a-SiO2 slab with 4.1 surface OH per nm², methanethiol adsorbed, 10 Pa gas pressure, 1.45 nm² cell by transition-state theory on ωB97M-V//r²SCAN+rVV10 (remark: not checked against measurements; one patch of a glass that a learned potential made; the slab has a lower form) => log10 of the fractional coverage of physisorbed or chemisorbed intact molecules in equilibrium with the gas at 250 °C, not counting reactions -5.9